Relaxed structures from a DFT study of CH3C(CH3)O adsorbed on Pt(111)

They can include metastable forms and reference structures, such as a clean host or a free molecule. Learned potentials proposed many of the starting structures, and made any amorphous part.

A slab (C3H6OPt76), relaxed in rev-vdW-DF2 with the first 38 atoms held:
86
Lattice="12.1874 0 0 -6.0937 10.5546 0 0 0 25" pbc="T T F"
Pt 0 0 6
Pt 4.811 0.555 6
Pt 9.622 1.111 6
Pt 2.245 1.667 6
Pt 7.056 2.222 6
Pt -0.321 2.777 6
Pt 4.49 3.333 6
Pt 9.301 3.889 6
Pt 1.924 4.444 6
Pt 6.735 5 6
Pt -0.641 5.555 6
Pt 4.169 6.111 6
Pt -3.207 6.666 6
Pt 1.604 7.222 6
Pt 6.414 7.777 6
Pt -0.962 8.333 6
Pt 3.849 8.888 6
Pt -3.528 9.444 6
Pt 1.283 9.999 6
Pt 3.207 0.37 8.283
Pt 8.018 0.926 8.283
Pt 0.641 1.481 8.283
Pt 5.452 2.037 8.283
Pt 10.263 2.592 8.283
Pt 2.886 3.148 8.283
Pt 7.697 3.703 8.283
Pt 0.321 4.259 8.283
Pt 5.132 4.814 8.283
Pt -2.245 5.37 8.283
Pt 2.566 5.925 8.283
Pt 7.377 6.481 8.283
Pt 0 7.036 8.283
Pt 4.811 7.592 8.283
Pt -2.566 8.147 8.283
Pt 2.245 8.703 8.283
Pt -5.132 9.258 8.283
Pt -0.321 9.814 8.283
Pt 4.49 10.369 8.283
Pt 1.608 0.187 10.541
Pt 11.234 1.298 10.543
Pt 8.669 2.405 10.535
Pt 1.292 2.965 10.538
Pt 6.098 3.521 10.54
Pt -1.275 4.074 10.541
Pt 3.528 4.632 10.535
Pt 8.342 5.181 10.543
Pt 0.966 5.743 10.544
Pt 5.774 6.296 10.543
Pt -1.602 6.848 10.535
Pt 3.211 7.411 10.542
Pt -4.165 7.957 10.535
Pt 0.648 8.519 10.54
Pt 5.458 9.075 10.543
Pt 2.892 10.189 10.536
Pt 6.403 0.74 10.572
Pt 3.865 1.838 10.575
Pt -1.916 9.636 10.56
Pt 0.007 0.015 12.841
Pt 9.64 1.125 12.841
Pt 2.231 1.689 12.834
Pt 7.096 2.254 12.819
Pt -0.312 2.795 12.839
Pt 4.494 3.382 12.825
Pt 9.321 3.906 12.838
Pt 1.933 4.461 12.841
Pt 6.751 5.024 12.838
Pt -0.629 5.563 12.839
Pt 4.18 6.133 12.84
Pt -3.196 6.68 12.837
Pt 1.619 7.232 12.84
Pt 6.421 7.791 12.837
Pt -0.943 8.321 12.816
Pt 3.864 8.902 12.838
Pt -3.537 9.444 12.816
Pt 1.319 10 12.829
Pt 4.828 0.592 12.925
O 4.727 0.246 15.079
H 6.579 2.233 15.329
H 4.967 2.935 15.385
C 5.661 2.283 15.952
C 5.077 0.921 16.063
H 5.893 2.728 16.927
H -1.638 9.867 17.344
C 4.9 0.311 17.418
H 5.88 0.254 17.919
H 4.268 0.967 18.038

A slab (C3H6OPt76), relaxed in rev-vdW-DF2 with the first 38 atoms held:
86
Lattice="12.1874 0 0 -6.0937 10.5546 0 0 0 25" pbc="T T F"
Pt 0 0 6
Pt 4.811 0.555 6
Pt 9.622 1.111 6
Pt 2.245 1.667 6
Pt 7.056 2.222 6
Pt -0.321 2.777 6
Pt 4.49 3.333 6
Pt 9.301 3.889 6
Pt 1.924 4.444 6
Pt 6.735 5 6
Pt -0.641 5.555 6
Pt 4.169 6.111 6
Pt -3.207 6.666 6
Pt 1.604 7.222 6
Pt 6.414 7.777 6
Pt -0.962 8.333 6
Pt 3.849 8.888 6
Pt -3.528 9.444 6
Pt 1.283 9.999 6
Pt 3.207 0.37 8.283
Pt 8.018 0.926 8.283
Pt 0.641 1.481 8.283
Pt 5.452 2.037 8.283
Pt 10.263 2.592 8.283
Pt 2.886 3.148 8.283
Pt 7.697 3.703 8.283
Pt 0.321 4.259 8.283
Pt 5.132 4.814 8.283
Pt -2.245 5.37 8.283
Pt 2.566 5.925 8.283
Pt 7.377 6.481 8.283
Pt 0 7.036 8.283
Pt 4.811 7.592 8.283
Pt -2.566 8.147 8.283
Pt 2.245 8.703 8.283
Pt -5.132 9.258 8.283
Pt -0.321 9.814 8.283
Pt 4.49 10.369 8.283
Pt 1.622 0.157 10.534
Pt 6.426 0.724 10.536
Pt 11.239 1.278 10.532
Pt 3.864 1.825 10.536
Pt 8.684 2.393 10.54
Pt 1.296 2.931 10.532
Pt 6.111 3.498 10.537
Pt 3.55 4.607 10.533
Pt 8.358 5.164 10.533
Pt 0.977 5.721 10.538
Pt 5.784 6.279 10.534
Pt -4.157 7.944 10.537
Pt 5.458 9.045 10.535
Pt 2.902 10.164 10.534
Pt -1.248 4.094 10.604
Pt -1.581 6.848 10.561
Pt 3.179 7.382 10.599
Pt 0.638 8.497 10.563
Pt -1.901 9.595 10.571
Pt 4.841 0.537 12.845
Pt 9.664 1.074 12.838
Pt 2.286 1.615 12.839
Pt 7.094 2.19 12.834
Pt -0.276 2.686 12.844
Pt 4.537 3.283 12.839
Pt 9.316 3.835 12.846
Pt 1.996 4.354 12.797
Pt 6.768 4.956 12.833
Pt 4.252 6.047 12.845
Pt -3.195 6.619 12.798
Pt 6.447 7.743 12.838
Pt 3.906 8.862 12.845
Pt -3.511 9.416 12.845
Pt 1.333 9.984 12.796
Pt -6.057 10.506 12.831
Pt -0.601 5.436 12.876
Pt 1.712 7.154 12.868
Pt -0.98 8.365 12.955
O 0.326 6.585 14.514
C -0.471 7.668 14.891
H -2.26 6.433 15.13
H 1.244 9.003 15.135
C -1.702 7.221 15.664
C 0.325 8.706 15.666
H -2.371 8.072 15.848
H -0.287 9.6 15.849
H -1.375 6.807 16.635
H 0.619 8.27 16.639

A slab (C3H6OPt76), relaxed in rev-vdW-DF2 with the first 38 atoms held:
86
Lattice="12.1874 0 0 -6.0937 10.5546 0 0 0 25" pbc="T T F"
Pt 0 0 6
Pt 4.811 0.555 6
Pt 9.622 1.111 6
Pt 2.245 1.667 6
Pt 7.056 2.222 6
Pt -0.321 2.777 6
Pt 4.49 3.333 6
Pt 9.301 3.889 6
Pt 1.924 4.444 6
Pt 6.735 5 6
Pt -0.641 5.555 6
Pt 4.169 6.111 6
Pt -3.207 6.666 6
Pt 1.604 7.222 6
Pt 6.414 7.777 6
Pt -0.962 8.333 6
Pt 3.849 8.888 6
Pt -3.528 9.444 6
Pt 1.283 9.999 6
Pt 3.207 0.37 8.283
Pt 8.018 0.926 8.283
Pt 0.641 1.481 8.283
Pt 5.452 2.037 8.283
Pt 10.263 2.592 8.283
Pt 2.886 3.148 8.283
Pt 7.697 3.703 8.283
Pt 0.321 4.259 8.283
Pt 5.132 4.814 8.283
Pt -2.245 5.37 8.283
Pt 2.566 5.925 8.283
Pt 7.377 6.481 8.283
Pt 0 7.036 8.283
Pt 4.811 7.592 8.283
Pt -2.566 8.147 8.283
Pt 2.245 8.703 8.283
Pt -5.132 9.258 8.283
Pt -0.321 9.814 8.283
Pt 4.49 10.369 8.283
Pt 1.609 0.187 10.543
Pt 11.231 1.301 10.536
Pt 3.853 1.853 10.541
Pt 1.291 2.965 10.543
Pt -1.274 4.072 10.535
Pt 3.536 4.632 10.538
Pt 8.342 5.187 10.54
Pt 0.969 5.74 10.541
Pt 5.773 6.298 10.535
Pt -1.6 6.847 10.543
Pt 3.21 7.409 10.544
Pt -4.169 7.962 10.543
Pt 0.643 8.514 10.535
Pt 5.455 9.077 10.542
Pt -1.921 9.624 10.535
Pt 2.893 10.185 10.54
Pt 6.422 0.747 10.559
Pt 8.648 2.406 10.572
Pt 6.109 3.504 10.575
Pt 0.015 0.013 12.838
Pt 4.802 0.555 12.815
Pt 9.657 1.112 12.829
Pt 2.251 1.681 12.841
Pt -0.303 2.791 12.841
Pt 4.476 3.355 12.834
Pt 9.34 3.92 12.82
Pt 1.933 4.461 12.839
Pt 6.739 5.048 12.826
Pt -0.622 5.572 12.838
Pt 4.178 6.127 12.841
Pt -3.192 6.69 12.838
Pt 1.616 7.229 12.839
Pt 6.425 7.799 12.84
Pt -0.951 8.346 12.837
Pt 3.863 8.898 12.84
Pt -3.522 9.457 12.837
Pt 1.302 9.987 12.816
Pt 7.072 2.257 12.925
O 6.965 1.909 15.078
H 8.817 3.894 15.333
H 7.205 4.597 15.385
C 7.898 3.945 15.954
C 7.313 2.583 16.063
H 8.127 4.39 16.929
H 6.686 0.975 17.34
C 7.131 1.972 17.417
H 8.109 1.914 17.921
H 6.498 2.628 18.035

A slab (C3H6OPt76), relaxed in rev-vdW-DF2 with the first 38 atoms held:
86
Lattice="12.1874 0 0 -6.0937 10.5546 0 0 0 25" pbc="T T F"
Pt 0 0 6
Pt 4.811 0.555 6
Pt 9.622 1.111 6
Pt 2.245 1.667 6
Pt 7.056 2.222 6
Pt -0.321 2.777 6
Pt 4.49 3.333 6
Pt 9.301 3.889 6
Pt 1.924 4.444 6
Pt 6.735 5 6
Pt -0.641 5.555 6
Pt 4.169 6.111 6
Pt -3.207 6.666 6
Pt 1.604 7.222 6
Pt 6.414 7.777 6
Pt -0.962 8.333 6
Pt 3.849 8.888 6
Pt -3.528 9.444 6
Pt 1.283 9.999 6
Pt 3.207 0.37 8.283
Pt 8.018 0.926 8.283
Pt 0.641 1.481 8.283
Pt 5.452 2.037 8.283
Pt 10.263 2.592 8.283
Pt 2.886 3.148 8.283
Pt 7.697 3.703 8.283
Pt 0.321 4.259 8.283
Pt 5.132 4.814 8.283
Pt -2.245 5.37 8.283
Pt 2.566 5.925 8.283
Pt 7.377 6.481 8.283
Pt 0 7.036 8.283
Pt 4.811 7.592 8.283
Pt -2.566 8.147 8.283
Pt 2.245 8.703 8.283
Pt -5.132 9.258 8.283
Pt -0.321 9.814 8.283
Pt 4.49 10.369 8.283
Pt 1.615 0.166 10.536
Pt 6.422 0.739 10.538
Pt 11.238 1.281 10.527
Pt 3.857 1.844 10.539
Pt 8.675 2.402 10.537
Pt 6.095 3.515 10.535
Pt 8.353 5.175 10.542
Pt 5.781 6.278 10.535
Pt 3.22 7.398 10.531
Pt -4.145 7.939 10.541
Pt 0.646 8.518 10.53
Pt 5.469 9.055 10.538
Pt -1.914 9.614 10.536
Pt 2.899 10.176 10.54
Pt 1.296 2.961 10.557
Pt -1.262 4.079 10.563
Pt 3.491 4.62 10.607
Pt 0.958 5.736 10.556
Pt -1.575 6.819 10.582
Pt 4.837 0.544 12.835
Pt 9.637 1.099 12.834
Pt 2.276 1.628 12.818
Pt 7.081 2.212 12.833
Pt -0.319 2.718 12.795
Pt 4.537 3.31 12.834
Pt 9.319 3.875 12.828
Pt 6.77 4.99 12.836
Pt 4.223 6.114 12.833
Pt 1.648 7.257 12.787
Pt 6.45 7.762 12.834
Pt -0.943 8.327 12.828
Pt 3.888 8.888 12.834
Pt -3.499 9.418 12.835
Pt 1.307 10.005 12.83
Pt -6.064 10.527 12.833
Pt 1.959 4.445 12.928
Pt -3.167 6.647 12.852
Pt -0.599 5.538 13.021
O 1.251 4.431 14.853
C 0.142 5.19 15.05
H 1.266 7.063 15.144
H -1.127 3.444 15.329
C 0.441 6.548 15.673
H -0.441 7.203 15.688
C -0.943 4.424 15.795
H -1.882 4.993 15.839
H 0.777 6.373 16.711
H -0.588 4.25 16.827

A slab (C3H6OPt76), relaxed in rev-vdW-DF2 with the first 38 atoms held:
86
Lattice="12.1874 0 0 -6.0937 10.5546 0 0 0 25" pbc="T T F"
Pt 0 0 6
Pt 4.811 0.555 6
Pt 9.622 1.111 6
Pt 2.245 1.667 6
Pt 7.056 2.222 6
Pt -0.321 2.777 6
Pt 4.49 3.333 6
Pt 9.301 3.889 6
Pt 1.924 4.444 6
Pt 6.735 5 6
Pt -0.641 5.555 6
Pt 4.169 6.111 6
Pt -3.207 6.666 6
Pt 1.604 7.222 6
Pt 6.414 7.777 6
Pt -0.962 8.333 6
Pt 3.849 8.888 6
Pt -3.528 9.444 6
Pt 1.283 9.999 6
Pt 3.207 0.37 8.283
Pt 8.018 0.926 8.283
Pt 0.641 1.481 8.283
Pt 5.452 2.037 8.283
Pt 10.263 2.592 8.283
Pt 2.886 3.148 8.283
Pt 7.697 3.703 8.283
Pt 0.321 4.259 8.283
Pt 5.132 4.814 8.283
Pt -2.245 5.37 8.283
Pt 2.566 5.925 8.283
Pt 7.377 6.481 8.283
Pt 0 7.036 8.283
Pt 4.811 7.592 8.283
Pt -2.566 8.147 8.283
Pt 2.245 8.703 8.283
Pt -5.132 9.258 8.283
Pt -0.321 9.814 8.283
Pt 4.49 10.369 8.283
Pt 1.613 0.176 10.537
Pt 6.42 0.735 10.54
Pt 11.233 1.289 10.543
Pt 8.668 2.404 10.535
Pt 1.288 2.955 10.541
Pt -1.274 4.068 10.543
Pt 8.346 5.175 10.538
Pt 0.967 5.738 10.535
Pt 5.78 6.292 10.541
Pt -1.598 6.844 10.541
Pt 3.207 7.405 10.534
Pt -4.164 7.953 10.544
Pt 0.643 8.514 10.542
Pt 5.457 9.067 10.543
Pt -1.922 9.621 10.536
Pt 2.891 10.182 10.542
Pt 3.861 1.862 10.571
Pt 6.082 3.513 10.573
Pt 3.539 4.618 10.562
Pt 4.826 0.521 12.825
Pt 9.642 1.107 12.839
Pt 2.238 1.65 12.829
Pt 7.102 2.211 12.823
Pt -0.312 2.776 12.841
Pt 9.32 3.889 12.841
Pt 1.912 4.45 12.817
Pt 6.768 5.019 12.829
Pt -0.633 5.557 12.838
Pt 4.182 6.137 12.816
Pt -3.188 6.666 12.839
Pt 1.617 7.221 12.836
Pt 6.431 7.781 12.841
Pt -0.948 8.324 12.839
Pt 3.863 8.893 12.838
Pt -3.517 9.439 12.84
Pt 1.302 9.99 12.837
Pt -6.083 10.553 12.837
Pt 4.516 3.316 12.925
O 4.298 3.588 15.079
H 6.57 2.116 15.346
H 5.186 1.029 15.369
C 5.686 1.829 15.953
C 4.773 2.995 16.064
H 6.006 1.444 16.928
H 3.712 4.354 17.346
C 4.392 3.499 17.422
H 3.92 2.684 17.994
H 5.303 3.783 17.973
